We ran r²SCAN on neutral gallium on the arsenic site (Ga$_\text{As}$) (site 4 of 4) in GaAl$_6$P$_3$As$_4$ in Imm2, No. 44 (vs. pure elements, 28 atoms/cell) and found that its defect formation energy is 3.3 eV. When a neutral hafnium vacancy defect (Vac$_\text{Hf}$) (site 2 of 2) in ordered Hf$_{0.6}$Zr$_{0.4}$C in I4/mmm, No. 139 (vs. pure elements, 50 atoms/cell) is calculated with GGA-PBEsol, the defect formation energy is 9.6 eV. When a neutral sulfur vacancy defect (Vac$_\text{S}$) (site 4 of 8) in ordered Cd$_{0.375}$Hg$_{0.5}$Zn$_{0.125}$S in Pm, No. 6 (vs. pure elements, 32 atoms/cell) is calculated with r2SCAN+SOC (remark: doubtful: it includes the strain energy of another functional's geometry), the defect formation energy is 1.7 eV. We ran PET-MAD-S 1.6 (machine-learned potential) on a neutral selenium vacancy defect (Vac$_\text{Se}$) (site 5 of 8) in ZrSn$_4$S$_2$Se$_8$ in P3m1, No. 156 (vs. pure elements, 45 atoms/cell) (remark: doubtful: it includes the strain energy of another functional's geometry) and found that its defect formation energy is 1.3 eV. When a neutral sulfur vacancy defect (Vac$_\text{S}$) (site 2 of 4) in Mg$_3$Pb$_4$S$_7$ in R-3m, No. 166 (vs. pure elements, 42 atoms/cell) is calculated with r2SCAN+rVV10 (remark: doubtful: it includes the strain energy of another functional's geometry), the defect formation energy is 2.2 eV. When a neutral silicon vacancy defect (Vac$_\text{Si}$) (site 2 of 2) in ordered Sn$_{0.2}$Ge$_{0.6}$Si$_{0.2}$ in Cm, No. 8 (vs. pure elements, 30 atoms/cell) is calculated with r2SCAN+SOC (remark: doubtful: it includes the strain energy of another functional's geometry), the defect formation energy is 2.7 eV. We ran HSE on a neutral uranium vacancy defect (Vac$_\text{U}$) in UIr$_2$Si$_2$ in I4/mmm, No. 139 (vs. pure elements, 30 atoms/cell) (remark: doubtful: it includes the strain energy of another functional's geometry) and found that its defect formation energy is 4.5 eV. When a neutral nitrogen vacancy defect (Vac$_\text{N}$) (next to 3 Nb and 3 Ta) in ZrTa$_2$NbN$_4$ in P-6m2, No. 187 (vs. pure elements, 32 atoms/cell) is calculated with r²SCAN, the defect formation energy is 3.3 eV.